Computed values

Formula; Symmetry; Case; Theory; DOS near E_F (about ±0.4 eV) [states/eV per atom]
O6 Sr2 Ta1 Zr1; #2; neutral missing O atom (site 3 of 3), 30-atom supercell; MS-B86bl; 0.269